According to GGA-PBEsol, rhombohedral In7P3As3Sb (R3m, #160) has a calculated energy band gap of 0.00 eV.

At the LAK level, monoclinic SrCaN4 (C2, #5) (+1% uniaxial strain along [010]) shows a calculated energy band gap of 0.00 eV.

At the HSE level, rhombohedral strontium stannate (SrSnO3) (R-3c, #167) shows a calculated energy band gap of 3.54 eV. Experiment gives SrSnO3 (orthorhombic perovskite, Pnma) a band gap of 4.27 eV (indirect).

According to M06-SX, Al3NAs2 (I-4m2) (+0.75% uniaxial strain along [110]) has a calculated energy band gap of 1.22 eV.

According to M05-2X, rhombohedral BaB2HfO6 (R-3, #148) has a calculated energy band gap of 9.76 eV.

At the GGA-PBEsol level, YbCo2 (Fd-3m) (+3% biaxial strain in the (001) plane) shows a calculated energy band gap of 0.00 eV.

According to r2SCAN+D3(BJ), high-pressure δ-vanadium(V) oxide (+4.5% shear strain between [001] and [010]) has a calculated energy band gap of 1.67 eV. Measurements on V2O5 (Pmmn) find a band gap of 2.17 eV (n-type, bulk oxide).

At the HSE12s level, rhombohedral SrIrGe2 (R-3m, #166) (+2.25% biaxial strain in the (0001) plane) shows a calculated energy band gap of 0.00 eV.